First-principles data

low-density amorphous InGaZnO4 (4.75 g/cm³), In atom (bonded to 5 O; 2.61 Å from the defect) at interstitial H (charge -1; as a hydroxyl; nearest metals Ga at 2.4 Å, In at 2.5 Å, In at 2.6 Å, In at 2.8 Å and Ga at 3.0 Å) | HSE06 on r2SCAN geometries (remark: such values missed their lab check, which had only other elements; a learned potential made the glass; it may ionize in a larger cell; metals trap two of the electrons, and in HSE06 such forms are almost never as stable as charge +1) | ¹¹⁵In NQCC (C_Q) -186 MHz